[r2SCAN+U] CoSr4O6 (R-3c): O quadrupolar coupling constant CQ (absolute value) = 6.75 MHz, highest ν_NQR(O) = 1.99 MHz
[r2SCAN meta-GGA] AlCu2Hf2 (P4/mbm): Cu quadrupolar coupling constant CQ (absolute value) = 11.1 MHz, highest ν_NQR(Cu) = 5.64 MHz, principal EFG component Vzz at the Al site = 1.85 ×10²¹ V/m², asymmetry parameter of the electric field gradient at Al = 0.00, Al quadrupolar coupling constant CQ (absolute value) = 6.57 MHz, highest ν_NQR(Al) = 1.97 MHz
[r2SCAN meta-GGA] Zr2AsPS2 (Imm2): As quadrupolar coupling constant CQ (absolute value) = 138 MHz, highest ν_NQR(As) = 72.8 MHz, principal EFG component Vzz at the P site = 8.56 ×10²¹ V/m², asymmetry parameter of the electric field gradient at P = 0.31, principal EFG component Vzz at the S site = -1.30 ×10²¹ V/m², asymmetry parameter of the electric field gradient at S = 0.54
[r2SCAN+rVV10] RbCsSiOSeS (C2/m): O quadrupolar coupling constant CQ (absolute value) = 4.07 MHz, highest ν_NQR(O) = 1.11 MHz, principal EFG component Vzz at the Se site = 25.8 ×10²¹ V/m², asymmetry parameter of the electric field gradient at Se = 0.28, principal EFG component Vzz at the S site = 10.8 ×10²¹ V/m², asymmetry parameter of the electric field gradient at S = 0.16
[r2SCAN+rVV10] NaCs2GeCl5 (Cmc2_1): Ge quadrupolar coupling constant CQ (absolute value) = 32.9 MHz, highest ν_NQR(Ge) = 5.47 MHz
[r2SCAN meta-GGA] Ba2Pd4SbAs3 (P-4m2): Sb quadrupolar coupling constant CQ (absolute value) = 319 MHz, highest ν_NQR(Sb) = 95.7 MHz
[r2SCAN+U] VO2Te (C2/m): O quadrupolar coupling constant CQ (absolute value) = 3.25 MHz, highest ν_NQR(O) = 0.974 MHz, principal EFG component Vzz at the Te site = 73.8 ×10²¹ V/m², asymmetry parameter of the electric field gradient at Te = 0.25
[r2SCAN meta-GGA] Sn2Pd2NbSc (Pmn2_1): Nb quadrupolar coupling constant CQ (absolute value) = 17.6 MHz, highest ν_NQR(Nb) = 2.85 MHz
[r2SCAN+rVV10] Ca2BiS (R-3m): Bi quadrupolar coupling constant CQ (absolute value) = 666 MHz, highest ν_NQR(Bi) = 111 MHz, principal EFG component Vzz at the S site = -0.31 ×10²¹ V/m², asymmetry parameter of the electric field gradient at S = 0.00, S quadrupolar coupling constant CQ (absolute value) = 0.525 MHz, highest ν_NQR(S) = 0.262 MHz
[r2SCAN+U] HfNiBi2O6 (P2_1/c): Ni quadrupolar coupling constant CQ (absolute value) = 3.94 MHz, highest ν_NQR(Ni) = 2.07 MHz, principal EFG component Vzz at the Hf site = 2.90 ×10²¹ V/m², asymmetry parameter of the electric field gradient at Hf = 0.83, Hf quadrupolar coupling constant CQ (absolute value) = 236 MHz, highest ν_NQR(Hf) = 46.9 MHz
[r2SCAN+U] Ca4Mn3O3(BO3)3(CO3) (P63): B quadrupolar coupling constant CQ (absolute value) = 2.61 MHz, highest ν_NQR(B) = 1.30 MHz, principal EFG component Vzz at the C site = 3.16 ×10²¹ V/m², asymmetry parameter of the electric field gradient at C = 0.00
[r2SCAN+rVV10] Ni2TaSe6 (C2/m): Ta quadrupolar coupling constant CQ (absolute value) = 970 MHz, highest ν_NQR(Ta) = 196 MHz
[r2SCAN meta-GGA] BiSn3Zn4Sr2 (P-4m2): Bi quadrupolar coupling constant CQ (absolute value) = 474 MHz, highest ν_NQR(Bi) = 79.1 MHz
[r2SCAN meta-GGA] NaSbCO7S (P2_1): S quadrupolar coupling constant CQ (absolute value) = 4.49 MHz, highest ν_NQR(S) = 2.28 MHz
[r2SCAN meta-GGA] ZrNi2Rh (P4/mmm): Ni quadrupolar coupling constant CQ (absolute value) = 8.80 MHz, highest ν_NQR(Ni) = 4.49 MHz, principal EFG component Vzz at the Rh site = -8.48 ×10²¹ V/m², asymmetry parameter of the electric field gradient at Rh = 0.00
[r2SCAN+rVV10] CrCuBaTe3 (Cmcm): Cu quadrupolar coupling constant CQ (absolute value) = 2.67 MHz, highest ν_NQR(Cu) = 1.43 MHz, principal EFG component Vzz at the Cr site = 0.72 ×10²¹ V/m², asymmetry parameter of the electric field gradient at Cr = 0.02, Cr quadrupolar coupling constant CQ (absolute value) = 2.62 MHz, highest ν_NQR(Cr) = 1.31 MHz
[r2SCAN meta-GGA] Rh2LaGe (Cmcm): Ge quadrupolar coupling constant CQ (absolute value) = 18.2 MHz, highest ν_NQR(Ge) = 3.03 MHz
[r2SCAN meta-GGA] InAg5Mg2 (Pbam): In quadrupolar coupling constant CQ (absolute value) = 53.3 MHz, highest ν_NQR(In) = 8.88 MHz
[r2SCAN meta-GGA] ScAuAs2O7 (C2): As quadrupolar coupling constant CQ (absolute value) = 92.2 MHz, highest ν_NQR(As) = 51.0 MHz
[r2SCAN meta-GGA] ScMnCu4Al2 (P4/mmm): Mn quadrupolar coupling constant CQ (absolute value) = 9.22 MHz, highest ν_NQR(Mn) = 2.77 MHz, principal EFG component Vzz at the Cu site = 0.48 ×10²¹ V/m², asymmetry parameter of the electric field gradient at Cu = 0.11, Cu quadrupolar coupling constant CQ (absolute value) = 2.56 MHz, highest ν_NQR(Cu) = 1.28 MHz
[r2SCAN+U] PuKGeO5 (C2/c): Ge quadrupolar coupling constant CQ (absolute value) = 7.00 MHz, highest ν_NQR(Ge) = 1.14 MHz
[r2SCAN meta-GGA] RuMnAs (Pnma): Ru quadrupolar coupling constant CQ (absolute value) = 34.0 MHz, highest ν_NQR(Ru) = 9.63 MHz, principal EFG component Vzz at the As site = 8.99 ×10²¹ V/m², asymmetry parameter of the electric field gradient at As = 0.57, As quadrupolar coupling constant CQ (absolute value) = 67.6 MHz, highest ν_NQR(As) = 35.5 MHz
[r2SCAN+rVV10] TlSe-type GaInSe2: Ga quadrupolar coupling constant CQ (absolute value) = 1.11 MHz, highest ν_NQR(Ga) = 0.556 MHz, principal EFG component Vzz at the Se site = -12.0 ×10²¹ V/m², asymmetry parameter of the electric field gradient at Se = 0.04
[r2SCAN+U] UCs2Br5Cl (I4mm): Cl quadrupolar coupling constant CQ (absolute value) = 4.34 MHz, highest ν_NQR(Cl) = 2.17 MHz